DFT results

formula & space group & theory & remark & energy of mixing ΔE_mix (reference states: Pb2ZrHfO6 and Ca2ZrHfO6, both in space group R3m) [meV/atom] \\
\hline
CaPbZrHfO6 & R3m & DFT-PBEsol & doubtful: it includes the strain energy of another functional's geometry & 2.351 \\